{"compound": "Ti2TaS5", "space_group": "Cmcm", "method": "r²SCAN+rVV10", "E_f [eV/atom]": -1.5}
{"compound": "Ca7Ni20H23", "space_group": "Cmmm, No. 65", "method": "r2SCAN", "E_f [eV/atom]": -0.3}
{"compound": "Ge3WN6", "space_group": "P2_1, No. 4", "method": "r2SCAN", "E_f [eV/atom]": -0.1}
{"compound": "double perovskite Gd2NiMnO6", "method": "r²SCAN+U", "E_f [eV/atom]": -2.8}
{"compound": "Ba2V2Se5", "space_group": "Cmcm, No. 63", "method": "r2SCAN", "E_f [eV/atom]": -1.5}
{"compound": "Cr5B2", "space_group": "C2/c", "method": "r2SCAN", "E_f [eV/atom]": 0.0}
{"compound": "Ba6Hf3TaMoTcO18", "space_group": "Pm, No. 6", "method": "r2SCAN", "E_f [eV/atom]": -3.2}
{"compound": "Zr3TiMnRuO", "space_group": "F-43m", "method": "r2SCAN", "E_f [eV/atom]": -1.1}
{"compound": "Pb3Se4", "space_group": "P2", "method": "r²SCAN+rVV10", "E_f [eV/atom]": -0.6}
{"compound": "CoMnO2(BO3)", "space_group": "C2, No. 5", "method": "r²SCAN+U", "E_f [eV/atom]": -1.9}
{"compound": "Th4Pt4CdPb", "space_group": "P4/m", "method": "r2SCAN", "E_f [eV/atom]": -1.1}
{"compound": "Mn2GaSb", "space_group": "P4/nmm, No. 129", "method": "r2SCAN", "E_f [eV/atom]": 0.0}
{"compound": "V3MnGa2N2", "space_group": "P6_3/mmc, No. 194", "method": "r2SCAN", "E_f [eV/atom]": -0.8}
{"compound": "Nb5Ge2", "space_group": "P2_1/m, No. 11", "system": "no spin", "method": "r2SCAN", "E_f [eV/atom]": -0.4}
{"compound": "Ge3SiO8", "space_group": "Cmmm, No. 65", "method": "r2SCAN", "E_f [eV/atom]": -2.1}
{"compound": "CrP2N5", "space_group": "C2/m, No. 12", "method": "r²SCAN+rVV10", "E_f [eV/atom]": -0.4}
{"compound": "La2WO5(O2)", "space_group": "P-1, No. 2", "method": "r²SCAN+rVV10", "E_f [eV/atom]": -2.9}
{"compound": "ErZrSbO5", "space_group": "P2/c, No. 13", "method": "r²SCAN+rVV10", "E_f [eV/atom]": -3.2}
{"compound": "Y11Ni4In9", "space_group": "Cmmm, No. 65", "method": "r2SCAN", "E_f [eV/atom]": -0.6}
{"compound": "Zn2ZrS4", "space_group": "Pnnm, No. 58", "method": "r²SCAN+rVV10", "E_f [eV/atom]": -1.3}
{"compound": "GaSiO2(BO3)", "space_group": "P2_1/c, No. 14", "method": "r2SCAN", "E_f [eV/atom]": -2.5}
{"compound": "Mg5P2Te2", "space_group": "P-3m1, No. 164", "method": "r²SCAN+rVV10", "E_f [eV/atom]": -0.9}
{"compound": "ScAs3Se6", "space_group": "P21/m", "method": "r²SCAN+rVV10", "E_f [eV/atom]": -0.6}
{"compound": "Sc3Ti3Mn6Ge4Si2", "space_group": "P-62m", "method": "r2SCAN", "E_f [eV/atom]": -0.6}